DFT results

ZrAu intermetallic (space group P4/nmm), (110) surface, 12.4 Å slab; DFT (r2SCAN); average DOS within approximately ±0.2 eV of the Fermi level 0.669 states/eV per atom
zirconium iron hydride (ZrFeH) (space group Pmma); DFT (r2SCAN); spin polarisation near the Fermi level 6.18 %; max. atomic spin moment ms 1.650 μB; VRH Poisson's ratio 0.273; longitudinal wave velocity of the polycrystalline aggregate 5.551 km/s; shear sound speed (polycrystalline) 3.100 km/s; Debye temperature from elastic wave velocities 452.2 K
In5NP4 (11-20) surface (space group R3m), 8.1 Å slab; HISS; ionization potential 6.0 eV
Cu7Zn intermetallic (space group Fm-3m), neutral zinc vacancy, Cu-rich case, periodic cell with 32 atoms; vdW-DF (remark: doubtful: it includes the strain energy of another functional's geometry); defect formation energy 0.9 eV